* α-quartz SiO₂, Ga dopant on a Si site next to a S dopant on an O site (GaSi–SO), charge -1: r2SCAN (remark: such values missed their lab check) initial-state O 1s BE shift vs. pristine bulk (one atom, 2.3 Å from defect center) -1.95 eV, initial-state O 1s BE shift vs. pristine bulk (one atom, 2.4 Å from defect center) -1.87 eV, initial-state O 1s BE shift vs. pristine bulk (one atom, 2.5 Å from defect center) -1.76 eV, initial-state Si 2p BE shift vs. pristine bulk (one atom, 2.6 Å from defect center) -1.01 eV, initial-state O 1s BE shift vs. pristine bulk (one atom, 3.1 Å from defect center) -0.88 eV, initial-state Si 2p BE shift vs. pristine bulk (one atom, 3.2 Å from defect center) -1.26 eV